Computed values

the insertion reaction CuCl + SiHCl → Cu(SiHCl₂) in the gas phase was studied in ωB97X-D3(BJ), where its length of the reacting Cu–Cl bond in the first reactant equals 2.08 Å, its Mayer bond index for the Cu-Cl bond that reacts in the first reactant equals 0.94 and its Hirshfeld stockholder charge of the first reactant's copper atom equals 0.42 e.